First-principles data

compound & space group & system & measured & functional & remark & calculated largest gap near E_F [eV] & calculated gap between the highest occupied and lowest unoccupied levels [eV] \\
\hline
palladium phosphide sulfide & Pbcn & selenium-on-sulfur substitution (Se_S), 1 in 16 & undoped PdPS (Pbcn): optical gap 1.38 eV (single crystal, 298 K, optical transmission) & HSE06+D3(BJ) & doubtful: the cell isn't fully relaxed & 1.702 & 1.702 \\